Computed values

HgNa6F8 in Fm-3m, #225 by DFT-r2SCAN → density of states effective mass for electrons 0.80 m_0, CB effective density of states at 300 K 1.8e+19 cm⁻³, energy difference between the first and second conduction bands 4.31 eV, hole effective mass mh* 7.1 m_0, valence band DOS mass 19 m_0, effective valence band density of states (300 K) 2.1e+21 cm⁻³
Sn2Na2Ge2O7 in P-3, #147 by DFT-r2SCAN → density of states effective mass for electrons 0.88 m_0, CB effective density of states at 300 K 2.1e+19 cm⁻³, energy difference between the first and second conduction bands 2.31 eV, hole effective mass mh* 0.98 m_0, valence band DOS mass 0.95 m_0, effective valence band density of states (300 K) 2.3e+19 cm⁻³
In2PrRbBr6 in R3, #146 by r2SCAN+rVV10 → density of states effective mass for electrons 5.9 m_0, CB effective density of states at 300 K 3.6e+20 cm⁻³, energy difference between the first and second conduction bands 0.03 eV, hole effective mass mh* 3.1 m_0, valence band DOS mass 3.1 m_0, effective valence band density of states (300 K) 1.4e+20 cm⁻³
Li2FeVP2O8 in P21/m, #11 by r2SCAN+U → density of states effective mass for electrons 10 m_0, CB effective density of states at 300 K 8.5e+20 cm⁻³, ΔE to next CB (same spin) 0.09 eV, hole effective mass mh* 26 m_0, valence band DOS mass 15 m_0, effective valence band density of states (300 K) 1.5e+21 cm⁻³
FeTe2O5Br in P21/c by r2SCAN+U+rVV10 → density of states effective mass for electrons 13 m_0, CB effective density of states at 300 K 1.2e+21 cm⁻³, ΔE to next CB (same spin) 0.00 eV, hole effective mass mh* 2.4 m_0, valence band DOS mass 5.2 m_0, effective valence band density of states (300 K) 2.9e+20 cm⁻³
Ce(CO3)F in P-62c by r2SCAN+U → density of states effective mass for electrons 32 m_0, CB effective density of states at 300 K 4.6e+21 cm⁻³, ΔE to next CB (same spin) 0.00 eV, energy distance to the bottom of the conduction band of opposite spin 0.83 eV, valence band DOS mass 21 m_0, effective valence band density of states (300 K) 2.4e+21 cm⁻³
Sn3SrO4 in P-62c, #190 by DFT-r2SCAN → density of states effective mass for electrons 1.2 m_0, CB effective density of states at 300 K 3.2e+19 cm⁻³, energy difference between the first and second conduction bands 0.08 eV, hole effective mass mh* 1.3 m_0, valence band DOS mass 2.4 m_0, effective valence band density of states (300 K) 9.6e+19 cm⁻³
BaCaTe2 in P63/mmc by r2SCAN+rVV10 → density of states effective mass for electrons 1.2 m_0, CB effective density of states at 300 K 3.2e+19 cm⁻³, energy difference between the first and second conduction bands 0.57 eV, hole effective mass mh* 0.42 m_0, valence band DOS mass 0.59 m_0, effective valence band density of states (300 K) 1.1e+19 cm⁻³
Am2RaK2O7 in I4/mmm, #139 by DFT-r2SCAN → density of states effective mass for electrons 21 m_0, CB effective density of states at 300 K 2.5e+21 cm⁻³, ΔE to next CB (same spin) 0.00 eV, hole effective mass mh* 8.3 m_0, valence band DOS mass 10 m_0, effective valence band density of states (300 K) 8.4e+20 cm⁻³
CsTlNiBr6 in P312 by r2SCAN+U+rVV10 → density of states effective mass for electrons 0.76 m_0, CB effective density of states at 300 K 1.7e+19 cm⁻³, ΔE to next CB (same spin) 0.88 eV, energy distance to the bottom of the conduction band of opposite spin 0.04 eV, hole effective mass mh* 3.7 m_0, valence band DOS mass 7.3 m_0
C4H6N6O in Cc, #9 by r2SCAN+rVV10 → density of states effective mass for electrons 9.1 m_0, CB effective density of states at 300 K 6.9e+20 cm⁻³, energy difference between the first and second conduction bands 0.00 eV, hole effective mass mh* 3.4 m_0, valence band DOS mass 6.4 m_0, effective valence band density of states (300 K) 4e+20 cm⁻³
NpScYO6 in P-31c, #163 by DFT-r2SCAN → density of states effective mass for electrons 17 m_0, CB effective density of states at 300 K 1.8e+21 cm⁻³, ΔE to next CB (same spin) 0.00 eV, energy distance to the bottom of the conduction band of opposite spin 0.09 eV, valence band DOS mass 30 m_0, effective valence band density of states (300 K) 4.1e+21 cm⁻³
C10H12O14Y2 in P-1, #2 by r2SCAN+rVV10 → density of states effective mass for electrons 24 m_0, CB effective density of states at 300 K 3e+21 cm⁻³, energy difference between the first and second conduction bands 1.15 eV, hole effective mass mh* 5.5 m_0, valence band DOS mass 5.9 m_0, effective valence band density of states (300 K) 3.6e+20 cm⁻³
cubic Ag2O in Pn-3m, #224 by DFT-r2SCAN → density of states effective mass for electrons 0.52 m_0, CB effective density of states at 300 K 9.5e+18 cm⁻³, energy difference between the first and second conduction bands 2.23 eV, hole effective mass mh* 1.1 m_0, valence band DOS mass 2.6 m_0, effective valence band density of states (300 K) 1e+20 cm⁻³
PbFr2F4 in I4/mmm, #139 by DFT-r2SCAN → density of states effective mass for electrons 1.1 m_0, CB effective density of states at 300 K 2.8e+19 cm⁻³, energy difference between the first and second conduction bands 0.22 eV, hole effective mass mh* 0.64 m_0, valence band DOS mass 1.7 m_0, effective valence band density of states (300 K) 5.8e+19 cm⁻³
MnF6 in P-1, #2 by r2SCAN+U+rVV10 → density of states effective mass for electrons 8.0 m_0, CB effective density of states at 300 K 5.7e+20 cm⁻³, ΔE to next CB (same spin) 0.35 eV, energy distance to the bottom of the conduction band of opposite spin 2.13 eV, hole effective mass mh* 5.5 m_0, valence band DOS mass 3.7 m_0
Y2NiPtO6 in P21/c by r2SCAN+U → density of states effective mass for electrons 3.9 m_0, CB effective density of states at 300 K 1.9e+20 cm⁻³, ΔE to next CB (same spin) 0.00 eV, energy distance to the bottom of the conduction band of opposite spin 0.10 eV, hole effective mass mh* 2.0 m_0, valence band DOS mass 1.4 m_0
Sn4I7Br in P3m1, #156 by r2SCAN+rVV10 → density of states effective mass for electrons 0.63 m_0, CB effective density of states at 300 K 1.2e+19 cm⁻³, energy difference between the first and second conduction bands 0.26 eV, hole effective mass mh* 3.0 m_0, valence band DOS mass 1.8 m_0, effective valence band density of states (300 K) 6.2e+19 cm⁻³
WTmO4Cl in P-1, #2 by DFT-r2SCAN → density of states effective mass for electrons 1.7 m_0, CB effective density of states at 300 K 5.6e+19 cm⁻³, energy difference between the first and second conduction bands 0.32 eV, hole effective mass mh* 1.9 m_0, valence band DOS mass 4.8 m_0, effective valence band density of states (300 K) 2.6e+20 cm⁻³
Na2BiAsSe4 in P2/m by r2SCAN+rVV10 → density of states effective mass for electrons 0.23 m_0, CB effective density of states at 300 K 2.9e+18 cm⁻³, energy difference between the first and second conduction bands 1.01 eV, hole effective mass mh* 1.1 m_0, valence band DOS mass 3.2 m_0, effective valence band density of states (300 K) 1.4e+20 cm⁻³
LiCuInF6 in P42nm by DFT-r2SCAN → density of states effective mass for electrons 18 m_0, CB effective density of states at 300 K 2e+21 cm⁻³, ΔE to next CB (same spin) 0.00 eV, valence band DOS mass 42 m_0, effective valence band density of states (300 K) 6.8e+21 cm⁻³, E(VB) − E(VB−1) in the spin channel of the valence-band maximum 0.00 eV
h-MnHoO3 by r2SCAN+U → density of states effective mass for electrons 1.0 m_0, CB effective density of states at 300 K 2.6e+19 cm⁻³, ΔE to next CB (same spin) 0.00 eV, energy distance to the bottom of the conduction band of opposite spin 0.61 eV, hole effective mass mh* 6.2 m_0, valence band DOS mass 5.6 m_0
BeAgCsCl4 in P21/m, #11 by r2SCAN+rVV10 → density of states effective mass for electrons 0.54 m_0, CB effective density of states at 300 K 1e+19 cm⁻³, energy difference between the first and second conduction bands 0.55 eV, hole effective mass mh* 2.4 m_0, valence band DOS mass 7.7 m_0, effective valence band density of states (300 K) 5.4e+20 cm⁻³
Na3TeCl7 in Cm, #8 by r2SCAN+rVV10 → density of states effective mass for electrons 3.6 m_0, CB effective density of states at 300 K 1.7e+20 cm⁻³, energy difference between the first and second conduction bands 0.10 eV, hole effective mass mh* 4.8 m_0, valence band DOS mass 6.8 m_0, effective valence band density of states (300 K) 4.5e+20 cm⁻³
Sn2PbRb2Se4 in C2/m, #12 by r2SCAN+rVV10 → density of states effective mass for electrons 0.75 m_0, CB effective density of states at 300 K 1.6e+19 cm⁻³, energy difference between the first and second conduction bands 0.44 eV, hole effective mass mh* 0.51 m_0, valence band DOS mass 2.6 m_0, effective valence band density of states (300 K) 1.1e+20 cm⁻³
Be2C in Fm-3m by DFT-r2SCAN → density of states effective mass for electrons 0.68 m_0, CB effective density of states at 300 K 1.4e+19 cm⁻³, energy difference between the first and second conduction bands 4.55 eV, hole effective mass mh* 0.41 m_0, valence band DOS mass 1.5 m_0, effective valence band density of states (300 K) 4.7e+19 cm⁻³
V2CaO6 in C2/m, #12 by DFT-r2SCAN → density of states effective mass for electrons 16 m_0, CB effective density of states at 300 K 1.6e+21 cm⁻³, energy difference between the first and second conduction bands 0.00 eV, hole effective mass mh* 5.5 m_0, valence band DOS mass 6.6 m_0, effective valence band density of states (300 K) 4.3e+20 cm⁻³
C30H34Co2N4O8 in P-1, #2 by r2SCAN+rVV10 → density of states effective mass for electrons 13 m_0, CB effective density of states at 300 K 1.1e+21 cm⁻³, ΔE to next CB (same spin) 0.04 eV, energy distance to the bottom of the conduction band of opposite spin 0.90 eV, valence band DOS mass 12 m_0, effective valence band density of states (300 K) 1e+21 cm⁻³
SrH2 in P63/mmc by DFT-r2SCAN → density of states effective mass for electrons 1.1 m_0, CB effective density of states at 300 K 3e+19 cm⁻³, energy difference between the first and second conduction bands 0.00 eV, hole effective mass mh* 0.35 m_0, valence band DOS mass 0.62 m_0, effective valence band density of states (300 K) 1.2e+19 cm⁻³
Rb2(C6HO4Cl2)2(C6H2O4Cl2)·6H2O in P-1 by r2SCAN+rVV10 → density of states effective mass for electrons 12 m_0, CB effective density of states at 300 K 1e+21 cm⁻³, energy difference between the first and second conduction bands 0.07 eV, hole effective mass mh* 3.7 m_0, valence band DOS mass 5.8 m_0, effective valence band density of states (300 K) 3.5e+20 cm⁻³
MoFr2OF5 in I4mm, #107 by r2SCAN+U → density of states effective mass for electrons 7.1 m_0, CB effective density of states at 300 K 4.7e+20 cm⁻³, ΔE to next CB (same spin) 0.00 eV, energy distance to the bottom of the conduction band of opposite spin 0.59 eV, hole effective mass mh* 50 m_0, valence band DOS mass 18 m_0
RbTlTe5 in Cm by r2SCAN+rVV10 → density of states effective mass for electrons 0.61 m_0, CB effective density of states at 300 K 1.2e+19 cm⁻³, energy difference between the first and second conduction bands 1.07 eV, hole effective mass mh* 0.34 m_0, valence band DOS mass 0.37 m_0, effective valence band density of states (300 K) 5.7e+18 cm⁻³